DFT results

r2SCAN gives ScTlCs2Cl6 (No. 123) an average volume per atom of 34 A^3/atom.
PET-OMAD-S (machine-learned potential) predicts that Ga3AgAsPSe2 (No. 3) (P2-ordered) has an average volume per atom of 23 A^3/atom.